- Tb5ZrN6 [P63/mmc], dilute O solute: r2SCAN E_sol(O_N) -7.51 eV, solution energy of O on the N site at saturation -0.43 eV, misfit volume of substitutional oxygen on the nitrogen sublattice -2.1 Å3
- Lu3Hf2N4 [R-3m], dilute O solute: r2SCAN E_sol(O_N) -6.84 eV, solution energy of O on the N site at saturation -0.19 eV, misfit volume of substitutional oxygen on the nitrogen sublattice -1.4 Å3
- Hf2Sc6N7 [#225], isolated O solute atom: r2SCAN E_sol(O_N) -6.30 eV, solution energy of O on the N site at saturation 0.71 eV, misfit volume of substitutional oxygen on the nitrogen sublattice -1.1 Å3
- Sc2HfN3 [P-3m1], dilute O solute: r2SCAN E_sol(O_N) -6.61 eV, solution energy of O on the N site at saturation -0.52 eV, misfit volume of substitutional oxygen on the nitrogen sublattice -1.2 Å3